antipolar orthorhombic (Pbca) HfO2 with N on 1.56% of the anion sites and H on 1.56% of the anion sites, stress-free, Hf32O62NH cell by r2SCAN+rVV10 -> ECN of Hf 6.9, average first-shell bond length of Hf 2.134 angstrom, ECN of O 3.5, average first-shell bond length of O 2.132 angstrom, ECN of N 4.0, average first-shell bond length of N 2.122 angstrom
rock-salt Al<sub>0.67</sub>Sc<sub>0.33</sub>N co-doped with 2.08 at.% Zn and 2.08 at.% Hf (cation basis), stress-free, one quasi-random Al30Sc16HfZnN48 cell by r2SCAN+rVV10 -> ECN of Hf 5.9, average first-shell bond length of Hf 2.140 angstrom, ECN of N 5.8, average first-shell bond length of N 2.103 angstrom
antipolar orthorhombic (Pbca) Hf0.5Zr0.5O2 with Se on 1.56% of the anion sites, stress-free, one quasi-random Hf16Zr16O63Se cell by r2SCAN+rVV10 -> ECN of Hf 6.7, average first-shell bond length of Hf 2.138 angstrom, ECN of Zr 6.8, average first-shell bond length of Zr 2.155 angstrom, ECN of O 3.4, average first-shell bond length of O 2.144 angstrom
(101)-oriented TiO<sub>2</sub>/HfO<sub>2</sub> superlattice in the rutile structure, 3 and 1 cation planes in turn, stress-free, space group P21/c by r2SCAN+rVV10 (remark: not checked against measurements; the rutile cell can't hold a distortion that may lower it) -> ECoN(Hf) 6, Δr<sub>max</sub>(Hf) from the ideal site 0.00 angstrom, Δr<sub>max</sub>(O) from the ideal site 0.15 angstrom
polar orthorhombic Hf<sub>0.5</sub>Zr<sub>0.5</sub>O<sub>2</sub> (S.G. 29, Pca21), 3.12% O site vacancies, uncompensated, clamped to the polar phase's (111) plane at +2% biaxial strain, in its own lowest orientation, one quasi-random Hf16Zr16O62 cell by r2SCAN+rVV10 -> ECN of Hf 6.6, average first-shell bond length of Hf 2.143 angstrom, ECN of Zr 6.3, average first-shell bond length of Zr 2.150 angstrom, ECN of O 3.4, average first-shell bond length of O 2.146 angstrom
Hf<sub>0.5</sub>Zr<sub>0.5</sub>O<sub>2</sub> in the centrosymmetric, antipolar orthorhombic Pbca structure, clamped to the polar phase's (101) plane at -2% biaxial strain, in its own lowest orientation, one quasi-random Hf16Zr16O64 cell by r2SCAN+rVV10 -> ECN of Hf 6.8, average first-shell bond length of Hf 2.123 angstrom, ECN of Zr 6.8, average first-shell bond length of Zr 2.135 angstrom, ECN of O 3.4, average first-shell bond length of O 2.127 angstrom
non-polar orthorhombic (Pbcn) HfO2 with C on 1.56% of the anion sites and compensating vacancies on 1.56% of the O sites, stress-free, Hf32CO62 cell by r2SCAN+rVV10 -> ECN of Hf 5.8, average first-shell bond length of Hf 2.084 angstrom, ECN of O 2.9, average first-shell bond length of O 2.082 angstrom, ECN of C 3.9, average first-shell bond length of C 2.192 angstrom